DFT results

| Crystal | Space group | Case | Functional | Result |
|---|---|---|---|---|
| Ni0.875Zn0.125TiO3 | #148 | statistically disordered mixed crystal | r²SCAN+U | mean nearest neighbour distances (Ni–O) 2.08 Å; mean nearest neighbour distances (Zn–O) 2.11 Å |
| SrW0.35Mo0.65O4 | #88 | statistically disordered mixed crystal | HSE06 | gaps to the conduction edge at other points (near k = (0.36, 0.54, 0)) 5.57 eV |